Calculated properties

Y₄Ge₂N (space group I4/mmm) | r²SCAN | minimum yttrium–nitrogen bond distance d_min: 2.29 Å | minimum yttrium–germanium bond distance d_min: 2.93 Å
Hf4ZnC2Bi (space group P-6m2) | r²SCAN | unscreened Drude plasma frequency ħω_p: 4.26 eV | unscreened plasma energy (minimum over polarisation directions): 2.20 eV | lowest plasmon excitation energy: 17.74 eV | plasmonic figure of merit −ε′/ε″ at 633 nm: 0.42 | solar absorptance at zero transmittance: 41 % | daylight transmission at 10 nm thickness: 33 %
CaPt4P2 (space group P42/mnm) | r²SCAN | lightness (L*): 78 | a* (CIELAB colour): 0.00 | yellowness (b*): 9 | CIELAB chroma C*: 9
InZnPdSc (space group F4̄3m) | r²SCAN | wavelength of the reflectance dip: 460 nm | reflectance at the dip: 34 %
Nb14ZnSn (space group P4/mmm) | r²SCAN | reflectance (λ = 450 nm): 54 % | reflectance (λ = 550 nm): 61 % | reflectance (λ = 633 nm): 65 % | reflectance (λ = 650 nm): 65 %
C₁₃H₂₁Cl₂FN₂Pd (space group P1̄) | r2SCAN+rVV10 | calculated minimum vertical gap between the valence and conduction bands: 3.51 eV
Ca3Mg3Ga8 (space group Immm) | r²SCAN | g(EF): 0.28 per eV per atom
IrPtBa₂N₂ (space group Pmmm) | r²SCAN | lightness (L*): 68 | a* (CIELAB colour): 6 | yellowness (b*): 8 | CIELAB chroma C*: 10
Rh4Pt3 (space group Imm2) | r²SCAN | mean atoms-in-molecules (AIM) charge on Rh: 0.13 e | mean atoms-in-molecules (AIM) charge on Pt: -0.17 e
RhNi₄La (space group Cmmm) | r²SCAN | width of the hyperbolic region: 0.00 eV | average imaginary part of the interband relative permittivity (800–2500 nm): 43
VPuInCl₆ (space group P3̄1c) | HSE06 | calculated minimum vertical gap between the valence and conduction bands: 2.67 eV
LaCaPTe (space group R3m) | r2SCAN+rVV10 | bulk elastic modulus: 56 GPa